the reaction H2* → 2 H* on Ni/Si-terminated NiSi(010) (axes b < a < c) was studied in rev-vdW-DF2 (remark: not checked against measurements), where its ΔrE for separately adsorbed species equals -0.80 eV.
Within r2SCAN, an In atom (bonded to 6 O; 3.89 Å from the defect) at interstitial H (charge -1; as H on metal; nearest metals Zn at 1.6 Å, Zn at 1.7 Å, Zn at 3.2 Å, Zn at 3.2 Å and Zn at 3.2 Å) in amorphous In-Zn-O with In:Zn = 1:2 (remark: such values missed their lab check, which had only other elements; a learned potential made the glass; usually not the lowest form at this charge) is found to have a ¹¹⁵In C_Q of 171 MHz and a η (EFG) of 0.77.
Within TASK, an O vacancy near the interface of nitrided SiO2 on Si0.75Ge0.25(110) strained to Si (a-SiO2 side, 0.6 Å from interface 1, site with 2 Si nearest neighbors) (remark: one site in one model; shallow levels aren't counted) is found to have a charge state with the lowest formation energy at every Fermi level in the Si0.75Ge0.25 gap of 0.00 e.
Within r²SCAN on HSE06 geometries, the point defect Ni_Si in sinoite (disilicon dinitride oxide) (charge -1, spin 3/2, about C1 symmetry, nucleus: O with 1 Si at 1.59 Å and 1 Ni at 1.78 Å, 1.78 Å from the atom with the most spin) is found to have a ¹⁷O NQCC of -3.50 MHz and a net unpaired spin inside the atomic Voronoi polyhedron of 0.216 electrons.
Within PBEsol ΔSCF on r²SCAN+rVV10 geometries, an O atom (bonded to C and Ti; accepting an H bond from O; one of 4 alike) of intact adsorbed Ti(OEt)4 on hydroxylated α-Al2O3(0001) termination with 15.3 μ-OH/nm² (adsorbed at an areal density of 0.73/nm²) (remark: not checked against measurements) is found to have a core-level O 1s binding-energy shift (relative to O bonded to C and Ti in gaseous Ti(OEt)4) of -0.68 eV.
the vapor-phase conversion of Rh(CH2CHCH2)(CO)2 into RhH(CH2CHCH2)(SiCl3)(CO)2 via SiHCl3 oxidative addition was studied in PW6B95-D3(BJ)//ωB97X-D3(BJ) (remark: the same calculation in ωB97M-V missed its lab check on transition metals' reaction enthalpies; a species has a lower, rearranged form), where its molar reaction enthalpy ΔrH at T = 298 K equals -32.5 kJ mol⁻¹.
An O atom (bonded to 1 In and 2 Ga; 3.82 Å from the defect) at interstitial H (charge -1; as a hydroxyl; nearest metals Ga at 2.5 Å, Ga at 2.5 Å, Ga at 2.6 Å, Ga at 2.6 Å and Ga at 2.9 Å) in amorphous In-Ga oxide (In:Ga = 1:5) was studied in HSE06 on r²SCAN geometries (remark: such values missed their lab check; a learned potential made the glass; metals trap two of the electrons, and in HSE06 such forms are almost never as stable as charge +1; includes a lasting rearrangement of the glass), where its C_Q (e²qQ/h) of ¹⁷O equals 6.18 MHz.
Within PBEsol on HSE06 geometries, the point defect Hg_Sn in rutile stannic oxide (P42/mnm, No. 136) (charge +1, spin 1/2, about C2h symmetry, nucleus: O with 1 Hg at 2.05 Å and 2 Sn at 2.09 to 2.13 Å, 2.65 Å from the atom with the most spin, mean of 2 alike) is found to have an isotropic ¹⁷O hyperfine constant A_iso of -7.36 MHz, a uniaxial hyperfine constant b of the oxygen-17 nucleus (A∥ = a + 2b) of -7.18 MHz and a net unpaired spin inside the atomic Voronoi polyhedron of 0.041 electrons.
Within rev-vdW-DF2, an ordered monolayer of the thiol C6H5F9S (R-SH → RS* + H*, R = 1H,1H,2H,2H-perfluorohexyl, H* on a surface anion) on bare monoclinic ZrO2(-111) (2.25 molecules per nm², 1 per cell) (remark: this kind of calculation missed its lab check; such changes were mostly too negative) is found to have a coating-induced vacuum level shift without band bending of -0.40 eV.
Within rev-vdW-DF2, an ordered monolayer of the silanetriol C18H40O3Si (O-H* + R-Si(OH)3 → O-Si(OH)2R* + H2O, R = octadecyl) on hydroxylated m-HfO2(-111) (terminal OH: 2.3 per nm², bridging OH: 2.3 per nm²) (4.58 molecules per square nanometre, with 2 in the computational cell) (remark: not checked against measurements; the silanes aren't cross-linked) is found to have a ΔE_rxn per molecule (vs uncoated surface + gas, negative if favourable) of -2.41 eV and a grafting energy per unit area from the vapour onto the ungrafted surface (negative = favourable) of -11.1 eV/nm².
Within rev-vdW-DF2 on r²SCAN+rVV10 geometries, the reaction Si-O + H2S → Si-SH + H-O of one molecule with one Si-O bond in hydrogen-free silicon oxycarbide glass with 9 atomic percent carbon (simulated as Si42C10O64) (for one representative 1.67 Å Si–O bond, attacked Si coordinated by 3 O and 1 C, leaving O by 2 Si, Si–O–Si angle 131°) (remark: the same calculation in r2SCAN+rVV10 missed its lab check on reaction energies; the glass is a bond-switching model) is found to have a ΔEr with respect to the isolated gas molecule and the empty glass host (exothermic if < 0) of 1.58 eV.
gaseous Ru(acac)2(CO) (name: bis(acetylacetonato)(carbonyl)ruthenium) was studied in G0W0@ωB97X-D3(BJ)//ωB97X-D3(BJ) (remark: not checked against measurements), where its ionization energy of occupied level 31, counted from the highest, degenerate levels grouped equals 23.8 eV, its ionization energy of occupied level 32, counted from the highest, degenerate levels grouped equals 24.5 eV, its ionization energy of occupied level 33, counted from the highest, degenerate levels grouped equals 31.3 eV and its ionization energy of occupied level 34, counted from the highest, degenerate levels grouped equals 33.7 eV.